Computed values

According to PBEsol, AgCuClBr (P3m1, no. 156) has a bulk modulus of 43 GPa.
According to rev-vdW-DF2, IrGe (Pnma, no. 62) has a calculated band gap of 0.00 eV. Experiment gives IrGe (Pnma) a band gap of 0 eV (B13, MnP type, a metal, no gap).
According to r2SCAN, the (100) surface of ordered Ga0.4Al0.6Sb (C2, no. 5) (film 19.4 angstroms in thickness) has an ionization energy of 4.66 eV.
At the HSE06@PBE level, a two-dimensional crystal of BiSbS3 (R3m, no. 160) (number of layers: 2) (remark: doubtful) shows an electron affinity of 5.01 eV.
According to PBE+D3(BJ), a sheet of Pt4SeS7 (P3m1) (3 layers) (remark: doubtful) has an electron affinity of 5.01 eV.
According to r2SCAN, the (100) surface of LaCuOSe (P4/nmm) (8.0 Å film) has an ionization energy of 3.64 eV.
According to PBE, MgO has a formation energy of -2.68 eV/atom. Experimentally, it has a formation enthalpy of -3.12 eV/atom (298 K).
According to revPBE, a neutral Ge vacancy (6-fold site) in Sn3Ge3N8 (R-3m) (28-atom cell) has a net spin moment of the cell of 4 μB and a largest spin moment on one atom of 0.539 μB.
According to r2SCAN+rVV10, a Br atom occupying an I lattice site (BrI) (next to 3 Mn) in PbMnI4 (R-3m, no. 166) (1-in-16 replacement) (remark: doubtful: it includes the strain energy of another functional's geometry) has a substitution energy of -0.35 eV.
At the PBE level, the (11-20) surface of ordered Sn0.25Ge0.75 (P3m1, no. 156) (H-terminated 6.3 Å slab) shows an electron affinity of 3.32 eV.
According to LDA, Ga3Te2Se (C2/m) (remark: doubtful: it includes the strain energy of another functional's geometry) has a formation energy of -0.38 eV/atom.
According to PET-MAD-S 1.6 (machine-learned potential), the (010) surface of ordered Sc0.5In0.5N (Pmmn, no. 59) (film 9.2 angstroms in thickness) has a surface energy of 1.11 J/m2.